DFT results

1. amorphous phase of In-Ga-Zn-O with 4:2:3 cation stoichiometry, In atom (neighbours O at 2.01, 2.03, 2.11 and 2.11 Å; nearest metal Zn at 3.20 Å; 2.57 Å from the defect) at an O vacancy (charge +2; the missing O was bonded to 2 In and 1 Zn; nearest metals Zn at 2.0 Å, In at 2.4 Å, In at 2.6 Å, In at 3.1 Å and Zn at 3.1 Å): HSE06 ΔSCF on r2SCAN geometries (remark: not checked against measurements; a learned potential made the glass; without the cell's charged background, about 0.2 eV higher per unit of positive charge) In 3d BE shift vs. mean In BE of the defect-free film 0.71 eV
2. single Al-for-Si substitution 5.0 Å under the mixed Ni–Si termination of NiSi(010), axis convention b < a < c: RPBE on rescaled rev-vdW-DF2 geometries (remark: the same calculation in rev-vdW-DF2 missed its lab check on pure metals) energy to replace one silicon atom with aluminum using the elemental solids as reservoirs -0.04 eV
3. Si(100)-(2×1), with one F on each dimer atom, N atom (bonded to 2 H and N; donating an H bond to F) of intact adsorbed N2H4, coverage 0.85 per nm²: HSE06 ΔSCF on r2SCAN+rVV10 geometries N 1s core-electron binding energy (CEBE) from the adsorbate-free substrate's vacuum level on a scale anchored to one measured line 406.48 eV
4. low-density a-InGaZnO4 (ρ = 5.53 g/cm³), In atom (bonded to 5 O; to 6 O without the defect; 2.59 Å from the defect) at an O vacancy holding one H (charge +1; as H on metal; the missing O was bonded to 2 In, 1 Ga and 1 Zn; nearest metals Ga at 1.8 Å, In at 2.2 Å, In at 2.6 Å, Zn at 3.6 Å and Zn at 3.7 Å): DFT-r2SCAN (remark: not checked against measurements; a learned potential made the glass; includes a lasting rearrangement of the glass; without the cell's charged background, about 0.2 eV higher per unit of positive charge; with the core hole its sign may differ) initial-state In 1s core-level binding energy shift relative to the In average in the defect-free film -0.15 eV, ΔE_B(In 1s, initial state) with respect to the same site in the defect-free cell 0.07 eV
5. PtAl in P213, Pt on Al's site paired with one Al vacancy: DFT-PBEsol (remark: the same calculation in r2SCAN missed its lab check on diffusion in compounds) migration energy ΔE_m 1.24 eV, sum of defect formation energy and migration barrier, stoichiometric crystal at 300 °C 4.33 eV
6. beta-Ga2O3 in C2/m, defect pair of a nitrogen atom occupying an oxygen lattice site and a carbon atom occupying an oxygen lattice site (N(O)–C(O)), charge -1, on the O site with 3 Ga at 1.84 to 1.94 Å, atom: Ga with 1 C at 1.97 Å and 5 O at 1.97 to 2.25 Å, 2.0 Å from the defect: r2SCAN ΔSCF (remark: such values missed their lab check, which had only other elements) Ga 2p core-level shift relative to the same site in the perfect crystal -0.88 eV, Ga 2p core-level binding energy shift relative to the average over Ga sites in the perfect crystal -0.93 eV, initial-state contribution to the Ga 2p core-level shift relative to the same site in the perfect crystal -0.59 eV, final-state term of the Ga 2p CLS (referenced to the equivalent site in the defect-free bulk) -0.29 eV
7. gas-phase reaction GaMe2(NHEt) → GaMe2(NH2) + C2H4: PBE0-D3(BJ) (remark: not checked against measurements) enthalpy of reaction at 298 K 79.6 kJ/mol, reaction entropy ΔS_r (298 K, 1 bar) 155 J/(mol K)
8. otherwise clean Si(001)-2×1, with one Ge atom just under the site, reaction SiH2Cl* → SiH2* + Cl* (decomposition of an adsorbed fragment; the group's Cl moves to a surface Si atom that is three or more bonds from its site, and its Si atom bonds to a surface Si atom that is two bonds from its site) at the two atoms of one dimer (Si-SiH2Cl and Si-Cl), 2.36 nm² cell: transition-state theory on HSE06-D3(BJ)//r2SCAN+rVV10 (remark: r2SCAN+rVV10 missed its lab check on barriers; a state with two lone dangling bonds may have a lower, spin-polarized form) log₁₀ of the first-order rate constant for barrier crossing at 400 °C, in s⁻¹ 7.2, log₁₀ of the first-order rate constant for barrier crossing at 600 °C, in s⁻¹ 8.3, log₁₀ of the first-order rate constant for barrier crossing at 800 °C, in s⁻¹ 9.0, log₁₀ of the first-order rate constant for barrier crossing at 1000 °C, in s⁻¹ 9.4